Computed values

We ran rev-vdW-DF2 with HSE06 band edges on Ca on Y's site in cubic Y2O3 in Ia-3 (on the 8a site with 6 O neighbours at a mean 2.28 Å, with the pure elements as reservoirs) (remark: not checked against measurements) and found that its formation energy ΔE_f with the Fermi level at the center of the bandgap is 2.17 eV and its defect charge state q (E_F at midgap) is -1 e.
When a Hf_As center in monoclinic As2Se3 (arsenic selenide) in C2/m (Wyckoff position 4i, 6-fold coordinated by Se at 2.68 Å on average, Δμ_i = 0 for all elements (elemental references)) is calculated with rev-vdW-DF2 with HSE06 band edges (remark: not checked against measurements), the formation energy ΔE_f with the Fermi level at the center of the bandgap is -3.26 eV and the defect charge state q (E_F at midgap) is 1 e.
We ran rev-vdW-DF2 with HSE06 band edges on a Co_i center in α-germanium monotelluride (μ_i = μ_i(pure element) for every species) (remark: a lower state may be missing; not checked against measurements) and found that its formation energy ΔE_f with the Fermi level at the center of the bandgap is 1.12 eV and its defect charge state q (E_F at midgap) is -1 e.
When interstitial C in diamond cubic Si in Fd-3m (with the pure elements as reservoirs) is calculated with HSE06 (remark: a lower state may be missing; not checked against measurements), the formation energy ΔE_f with the Fermi level at the center of the bandgap is 3.90 eV, the defect charge state q (E_F at midgap) is 0.00 e, the defect formation energy of the +1 charge state for E_F at the valence band edge is 3.54 eV, the defect formation energy of the 0 charge state for E_F at the valence band edge is 3.90 eV and the defect formation energy of the -1 charge state for E_F at the valence band edge is 4.96 eV.
When a B_i center in w-indium(III) nitride (μ_i = μ_i(pure element) for every species) is calculated with rev-vdW-DF2 with HSE06 band edges (remark: an unsure finite-size correction; a lower state may be missing; not checked against measurements), the formation energy ΔE_f with the Fermi level at the center of the bandgap is -1.38 eV and the defect charge state q (E_F at midgap) is 3 e.
We ran HSE06 on a Sn_Se center in 2H-molybdenum diselenide (μ_i = μ_i(pure element) for every species) (remark: not checked against measurements) and found that its formation energy ΔE_f with the Fermi level at the center of the bandgap is 2.84 eV, its defect charge state q (E_F at midgap) is -1 e, its defect formation energy of the 0 charge state for E_F at the valence band edge is 2.93 eV, its defect formation energy of the -1 charge state for E_F at the valence band edge is 3.55 eV and its defect formation energy of the -2 charge state for E_F at the valence band edge is 4.54 eV.
We ran r²SCAN with HSE06 band edges on a B_Ga center in rhombohedral ZnInGaO4 (indium gallium zinc oxide) in R3m (μ_i = μ_i(pure element) for every species) (remark: not checked against measurements) and found that its formation energy ΔE_f with the Fermi level at the center of the bandgap is 0.79 eV and its defect charge state q (E_F at midgap) is 0.00 e.
When a Na_i center in beta-gallium(III) oxide in C2/m (μ_i = μ_i(pure element) for every species) is calculated with rev-vdW-DF2 with HSE06 band edges (remark: a lower state may be missing; not checked against measurements), the formation energy ΔE_f with the Fermi level at the center of the bandgap is 0.40 eV and the defect charge state q (E_F at midgap) is 1 e.
When a Hf_Ti center in tetragonal BTO (μ_i = μ_i(pure element) for every species) is calculated with HSE06 (remark: the perfect host is probably unstable at 0 K; a hybrid suits this metal reservoir poorly; not checked against measurements), the formation energy ΔE_f with the Fermi level at the center of the bandgap is -1.01 eV, the defect charge state q (E_F at midgap) is 0.00 e and the defect formation energy of the 0 charge state for E_F at the valence band edge is -1.01 eV.
When a W_In center in zinc-blende indium(III) arsenide (μ_i = μ_i(pure element) for every species) is calculated with r²SCAN+rVV10 with HSE06 band edges (remark: not checked against measurements), the formation energy ΔE_f with the Fermi level at the center of the bandgap is 2.72 eV and the defect charge state q (E_F at midgap) is 1 e.
We ran rev-vdW-DF2 with HSE06 band edges on P on Se's site in zinc-blende ZnSe in F-43m (with the pure elements as reservoirs) (remark: not checked against measurements) and found that its formation energy ΔE_f with the Fermi level at the center of the bandgap is 1.38 eV and its defect charge state q (E_F at midgap) is -1 e.
When Cu on Ta's site in Ta3N5 in Cmcm (on the 8f site with 6 N neighbours at a mean 2.09 Å, with the pure elements as reservoirs) is calculated with r²SCAN with HSE06 band edges (remark: not checked against measurements), the formation energy ΔE_f with the Fermi level at the center of the bandgap is 7.69 eV and the defect charge state q (E_F at midgap) is 2 e.
When Er on Zr's site in monoclinic ZrO2 in P21/c (with the pure elements as reservoirs) is calculated with r²SCAN with HSE06 band edges (remark: the guest's 4f shell is frozen; not checked against measurements), the formation energy ΔE_f with the Fermi level at the center of the bandgap is 0.94 eV and the defect charge state q (E_F at midgap) is -1 e.
We ran HSE06 on a Mg_i center in cubic CaF2 (calcium fluoride) in Fm-3m (μ_i = μ_i(pure element) for every species) (remark: a lower state may be missing; not checked against measurements) and found that its formation energy ΔE_f with the Fermi level at the center of the bandgap is -0.95 eV, its defect charge state q (E_F at midgap) is 2 e and its defect formation energy of the +2 charge state for E_F at the valence band edge is -10.39 eV.
When an Ag_Si center in tetragonal GeSi3 in P-4m2 (ordered alloy, Wyckoff position 2g with 2 Si and 2 Ge neighbors at an average distance of 2.38 Å, chemical potentials of the pure elements) is calculated with HSE06 (remark: not checked against measurements), the formation energy ΔE_f with the Fermi level at the center of the bandgap is 2.88 eV, the defect charge state q (E_F at midgap) is 0.00 e, the defect formation energy of the +1 charge state for E_F at the valence band edge is 2.63 eV, the defect formation energy of the 0 charge state for E_F at the valence band edge is 2.88 eV and the defect formation energy of the -1 charge state for E_F at the valence band edge is 3.45 eV.
We ran rev-vdW-DF2 with HSE06 band edges on a Cu_i center in rhombohedral bismuth(III) telluride in R-3m (μ_i = μ_i(pure element) for every species) (remark: a lower state may be missing; not checked against measurements) and found that its formation energy ΔE_f with the Fermi level at the center of the bandgap is 0.47 eV and its defect charge state q (E_F at midgap) is 1 e.
We ran rev-vdW-DF2 with HSE06 band edges on a W_Nb center in B-niobium(V) oxide in C2/c (μ_i = μ_i(pure element) for every species) (remark: not checked against measurements) and found that its formation energy ΔE_f with the Fermi level at the center of the bandgap is 1.00 eV and its defect charge state q (E_F at midgap) is 1 e.
When a Ta_i center in rutile (titania) (μ_i = μ_i(pure element) for every species) is calculated with rev-vdW-DF2 with HSE06 band edges (remark: a lower state may be missing; an unsure finite-size correction; the guest may have taken a host atom's site; not checked against measurements), the formation energy ΔE_f with the Fermi level at the center of the bandgap is -6.12 eV and the defect charge state q (E_F at midgap) is 5 e.
We ran rev-vdW-DF2 with HSE06 band edges on an O_i center in wurtzite aluminum nitride (μ_i = μ_i(pure element) for every species) (remark: a lower state may be missing; not checked against measurements) and found that its formation energy ΔE_f with the Fermi level at the center of the bandgap is 1.37 eV and its defect charge state q (E_F at midgap) is 0.00 e.
We ran r²SCAN with HSE06 band edges on Y on Si's site in β-Si3N4 in P63/m (with the pure elements as reservoirs) (remark: not converged with the cell's size; not checked against measurements) and found that its formation energy ΔE_f with the Fermi level at the center of the bandgap is 1.72 eV and its defect charge state q (E_F at midgap) is -1 e.
When a Ta_i center in cubic cadmium sulphide in F-43m (μ_i = μ_i(pure element) for every species) is calculated with HSE06 (remark: a lower state may be missing; a hybrid suits this metal reservoir poorly; not checked against measurements), the formation energy ΔE_f with the Fermi level at the center of the bandgap is 2.37 eV, the defect charge state q (E_F at midgap) is 4 e, the defect formation energy of the +4 charge state for E_F at the valence band edge is -1.85 eV, the defect formation energy of the +2 charge state for E_F at the valence band edge is 0.56 eV and the defect formation energy of the +1 charge state for E_F at the valence band edge is 2.41 eV.
When a Cr_i center in cubic In4AsP3 in P-43m (ordered alloy, chemical potentials referenced to the elemental phases) is calculated with rev-vdW-DF2 with HSE06 band edges (remark: a lower state may be missing; not checked against measurements), the formation energy ΔE_f with the Fermi level at the center of the bandgap is 1.62 eV and the defect charge state q (E_F at midgap) is 1 e.
We ran r²SCAN with HSE06 band edges on an In_Si center in orthorhombic Si2CN4 (silicon carbodiimide nitride) in Aea2 (μ_i = μ_i(pure element) for every species) (remark: not converged with the cell's size; not checked against measurements) and found that its formation energy ΔE_f with the Fermi level at the center of the bandgap is 3.54 eV and its defect charge state q (E_F at midgap) is -1 e.
We ran r²SCAN+rVV10 with HSE06 band edges on a N_i center in zinc-blende indium(III) antimonide (μ_i = μ_i(pure element) for every species) (remark: an unsure finite-size correction; a lower state may be missing; not checked against measurements) and found that its formation energy ΔE_f with the Fermi level at the center of the bandgap is 2.84 eV and its defect charge state q (E_F at midgap) is 0.00 e.